Simulation summary

* Cs2KMoF6 (space group Fm-3m), neutral Va_F center, supercell of 30 atoms: N12 (remark: doubtful: the moment doesn't fit the electron count, so bands are partly filled on this k-mesh) total spin moment per cell 9.766 μ_B, largest single-site spin moment (m_max) 2.845 μ_B
* TiPtO4 (space group I41md), P_O center (next to 2 Pt and 1 Ti), 1 of 24 replaced: r2SCAN+D3(BJ)-ATM total spin moment per cell 1 μ_B, largest single-site spin moment (m_max) 0.369 μ_B
* SrTa4O11 (space group P6322), Fe_Ta center (site 2 of 2), 1 of 8 replaced: PBEsol+SOC total spin moment per cell 3.004 μ_B, largest single-site spin moment (m_max) 2.255 μ_B, largest single-atom μ_orb (magnitude) 0.012 μ_B
* rorisite (CaFCl), Se_Cl center, biaxial ε∥ = +1.2% on (001), doping level 1/8: DFT-r2SCAN total spin moment per cell 1 μ_B, largest single-site spin moment (m_max) 0.627 μ_B
* CaPd3S4 (space group Pm-3n), N substituting for S, 1 in 16: DFT-r2SCAN total spin moment per cell 1 μ_B, largest single-site spin moment (m_max) 0.610 μ_B
* Co20Al3B6 (space group Fm-3m), Br_B center, 1 of 6 replaced: DFT (LDA) (remark: doubtful) total spin moment per cell 15.74 μ_B
* Cs2HfBrI5 (space group I4mm), neutral I-on-Hf antisite, 36-atom cell: AM05 total spin moment per cell 0.998 μ_B, largest single-site spin moment (m_max) 0.326 μ_B
* CaV2O5 (space group Pmmn), In_Ca center, 1 of 4 replaced: DFT-PBEsol (remark: doubtful) total spin moment per cell 0.006 μ_B, largest single-site spin moment (m_max) 0.680 μ_B
* Sr3BSbO3 (space group P63/mmc), Sn_Sb center, 1 of 6 replaced: DFT-PBEsol total spin moment per cell 1 μ_B, largest single-site spin moment (m_max) 0.409 μ_B
* YAsS (space group Pnma), P_S center, 1 of 16 replaced: DFT-PBEsol (remark: doubtful) total spin moment per cell 0.995 μ_B
* K2SrCr2O8 (space group R-3m), neutral Va_Sr center, supercell of 52 atoms: DFT-PBEsol total spin moment per cell 1.999 μ_B, largest single-site spin moment (m_max) 0.118 μ_B
* Heusler Co2MnGa (space group Fm-3m), Pb_Ga center, 1 of 8 replaced: DFT-PBEsol (remark: doubtful) total spin moment per cell 33.65 μ_B
* CaSc4NiO8 (space group R3m), neutral Ca vacancy, 56-atom cell: EV93 total spin moment per cell 5.996 μ_B, largest single-site spin moment (m_max) 1.565 μ_B
* MgSnC2O6 (space group R-3), Al_C center, 1 of 14 replaced: AM05 total spin moment per cell 1 μ_B, largest single-site spin moment (m_max) 0.138 μ_B
* scheelite-type calcium molybdenum oxide, Co_Mo center, 1 of 4 replaced: r2SCAN+rVV10 total spin moment per cell 3 μ_B, largest single-site spin moment (m_max) 1.664 μ_B
* LaGe2TaO8 (space group I-4), Ba_La center, 1 of 4 replaced: r2SCAN+D3(BJ) total spin moment per cell 1 μ_B, largest single-site spin moment (m_max) 0.211 μ_B
* dilithium cuprate (space group C2/m), Se_O center, 1 of 12 replaced: DFT-r2SCAN total spin moment per cell 5.995 μ_B, largest single-site spin moment (m_max) 0.643 μ_B
* Cd3Zn5Se8 (space group Pmm2), neutral Va_Zn center (site 5 of 5), supercell of 32 atoms: r2SCAN+D3(BJ) (remark: doubtful: the moment doesn't fit the electron count, so bands are partly filled on this k-mesh) total spin moment per cell 1.037 μ_B, largest single-site spin moment (m_max) 0.215 μ_B
* 4H-zinc monosulfide, Re_Zn center (site 2 of 2), 1 of 16 replaced: DFT-HSE06 (remark: doubtful) total spin moment per cell 0.500 μ_B, largest single-site spin moment (m_max) 0.367 μ_B
* LaCO (space group C2/m), P_C center, 1 of 8 replaced: DFT-r2SCAN total spin moment per cell 1 μ_B, largest single-site spin moment (m_max) 0.213 μ_B
* digallium pentatelluride (space group I4/m), Mo_Ga center, 1 of 8 replaced: PBEsol+SOC total spin moment per cell 1.018 μ_B, largest single-site spin moment (m_max) 0.721 μ_B, largest single-atom μ_orb (magnitude) 0.047 μ_B
* Ta5Mo4Fe (space group P4/mmm), neutral Va_Fe center, supercell of 40 atoms: SOGGA (remark: doubtful) total spin moment per cell 0.806 μ_B
* NaMn3O6 (space group C2/m), P_O center (site 1 of 2), 1 of 18 replaced: DFT (LDA) total spin moment per cell 25 μ_B, largest single-site spin moment (m_max) 2.961 μ_B
* Zn4As2Se (space group Cmcm), Sb_Zn center (4-fold site), 1 of 16 replaced: DFT (LDA) (remark: doubtful: the moment doesn't fit the electron count, so bands are partly filled on this k-mesh) total spin moment per cell 0.537 μ_B, largest single-site spin moment (m_max) 0.297 μ_B